Computed values

formula & space group & functional & result \\
\hline
C$_{14}$H$_{19}$CrNO$_2$S$_2$ & P-1, no. 2 & r2SCAN+rVV10 & electron mass (at 22° from [110]) 5.4 m_e; electron mass (at 9° from [1−10]) 17 m_e; electron mass (at 6° from the normal to the ab plane) 21 m_e \\
CrPd$_5$Au$_6$ & Immm, no. 71 & r2SCAN & mean Bader basin volume (Cr) 10.9 Å³; mean Bader basin volume (Pd) 15.4 Å³; mean Bader basin volume (Au) 17.7 Å³ \\
SrMgSn & P-62m, no. 189 & r2SCAN & states at the Fermi level 0.016 per eV per atom \\
NiGaRhO$_4$ & P4$_1$22, no. 91 & r2SCAN+U & energy above hull 0.0 meV/atom; density 6.70 g/cm³ \\
CaBiUO2 & I4mm & r2SCAN & field gradient Vzz (Ca) 0.62 ×10²¹ V/m²; field gradient's asymmetry (Ca) 0.05; quadrupole coupling size (Ca) 0.616 MHz; highest NQR line (Ca) 0.132 MHz; field gradient Vzz (Bi) -77.5 ×10²¹ V/m²; field gradient's asymmetry (Bi) 0.01 \\
C$_{15}$H$_9$NO$_6$ & P2$_1$/m, no. 11 & r2SCAN+rVV10 & nearest neighbours (H–O) 0.98 Å; nearest neighbours (C–H) 1.07 Å; nearest neighbours (C–O) 1.21 Å; nearest neighbours (O–N) 1.23 Å; nearest neighbours (C–C) 1.35 Å \\
K$_2$CuNbS$_4$ & Fddd, no. 70 & r2SCAN+rVV10 & elastic constant (C11) 93.5 GPa; elastic constant (C12) 14.4 GPa; elastic constant (C13) 13.8 GPa; elastic constant (C22) 34.9 GPa; elastic constant (C23) 10.9 GPa; elastic constant (C33) 37.9 GPa \\
Ti5Si3 & P63/mcm & r2SCAN & reflectance (450 nm) 49 %; reflectance (550 nm) 56 %; reflectance (633 nm) 57 %; reflectance (650 nm) 57 % \\
K$_2$ZnPt$_2$O$_6$ & C2/m, no. 12 & r2SCAN & hole mass (along b) 4.7 m_e; hole mass (at 7° from a) 4.8 m_e; hole mass (at 7° from the normal to the ab plane) 21 m_e \\
La$_6$AsSe$_2$S$_3$ & C2/m, no. 12 & r2SCAN+rVV10 & electrons per atom (filled shells, La 5d) 2.1; electrons per atom (filled shells, La 4f) 0.2; band centre from the Fermi level (filled shells, La 4f) -2.39 eV; electrons per atom (filled shells, As 4s) 1.4; band centre from the Fermi level (filled shells, As 4s) -10.59 eV; electrons per atom (filled shells, As 4p) 3.7 \\
Co$_3$Mn$_3$Sb$_2$O$_{16}$ & P1, no. 1 & r2SCAN+U shifted to the HSE06 gap & refractive index at long wavelengths 2.40; electronic permittivity 5.74; refractive index at 589 nm 2.56; birefringence at long wavelengths 0.188; birefringence at 589 nm 0.241; onset of direct absorption at 1 per μm 2.64 eV \\
Ra$_2$LuAmO$_6$ & Fm-3m, no. 225 & r2SCAN & sizes of spin moments (with spin-orbit coupling, Am) 3.78 μB \\